Calculated properties

1. SrIr<sub>3</sub>B<sub>2</sub> (space group P6/mmm, #191), in the BaIr<sub>3</sub>B<sub>2</sub> lattice: PBEsol lowest optical phonon at the zone centre (negative if imaginary) 86.27 cm⁻¹